Calculated properties

According to r2SCAN+U shifted to the HSE06 gap, Ac2MgFeO6 (C2/m) has a computed onset above band gap of 0.25 eV, an onset of direct absorption at 10 per μm of 2.15 eV and an efficiency of an ideal solar cell 0.5 μm thick by direct absorption of 22.8 %.